Task: estimate the GFN1-xTB (tight binding) result for GeSi2N4 (space group P21/m) (+1% biaxial strain in the (100) plane).
Answer: V/N 12 Å^3/atom

Q: What does HSE06@PBE give for rhombohedral Al3InO6 (space group #155)?
A: The theoretical bandgap is 5.5 eV.